DFT results

Task: estimate the r²SCAN on HSE06 geometries result for O on P's site next to S on P's site in zinc-blende InP [F-43m] (charge +1, spin 1/2, about Cs symmetry, nucleus: In with 1 O at 2.31 Å, 2 P at 2.58 Å and 1 S at 2.72 Å, with the most spin) (remark: this charge is never the stable one; the isotropic part lacks core polarization; in a test radical the isotropic part was over 25% off the all-electron value).
Answer: Fermi contact hyperfine parameter a of ¹¹⁵In 2190 MHz and b(¹¹⁵In) (A∥ = a + 2b) 26.9 MHz

Q: What does GGA-PBEsol give for the band of the antisymmetric deformation of GeH3 bonded to Ge (mixed with the antisymmetric deformation of GeH3 bonded to Si; 2 modes per cell) at the reacting site after the step Ge2H6(g) → GeH3* + GeH3* (at two bonded surface atoms (bare Si and bare Ge)) on otherwise H-covered Si(110) (1.3 nm² cell) (remark: not checked against measurements; the product may have lower forms; rough, from few k-points)?
A: The absolute IR intensity A per cell (E ∥ surface, both directions summed) is 200 km/mol.